Ti₂TaBi in P4/mmm, tetragonal | PBEsol+DMFT | max. long-lived d moment (PM state) 0.143 μB | largest equal-time local magnetic moment of any d shell 1.650 μB | mass enhancement m*/m 1.155
MoInO₄ in Cmmm, orthorhombic | HSE06 (remark: doubtful: it includes the strain energy of another functional's geometry) | formation enthalpy -1.76 eV per atom